With r2SCAN ΔSCF on r2SCAN+rVV10 geometries, we obtain for an F atom (in F2S; bonded to S; one of 2 alike) of reacted SF4 (split into F2OS (with O from the slab, with no bond to the surface), HF (with H from the slab, with no bond to the surface) and F (on Al)) on a-Al₂O₃ with OH coverage of 7.2 nm⁻² (coverage 0.90 per nm²) (remark: not checked against measurements; one small patch, and a learned potential made the glass; the surface is metastable, as it has a lower form; other products may be lower) a core-level F 1s binding-energy shift (relative to F bonded to S in gaseous SF4, the mean over its unlike such atoms) of -1.82 eV, an initial-state part of the F 1s shift (relative to F bonded to S in gaseous SF4, the mean over its unlike such atoms) of -0.60 eV and a final-state (screening) part of the F 1s shift (relative to F bonded to S in gaseous SF4, the mean over its unlike such atoms) of -1.22 eV.